DFT results

formula & symmetry & case & theory & remark & result \\
\hline
tetragonal Cs$_{2}$POF$_{5}$ & #107 & - & PBEsol & without LO-TO splitting & highest Γ-point phonon frequency 1030 1/cm \\
Li2BaSiS4 & I-42m & - & r2SCAN+D4 & - & low-frequency dielectric constant 8.4 \\
monoclinic Rb$_{3}$BAs$_{2}$ & #15 & - & r²SCAN & - & lowest Γ-point phonon frequency excluding acoustic modes (imaginary reported as negative) 43.24 1/cm \\
triclinic ICl$_{3}$ & #2 & pressure: 4 GPa & HSE06+D3 & without LO-TO splitting & highest Γ-point phonon frequency 376 1/cm \\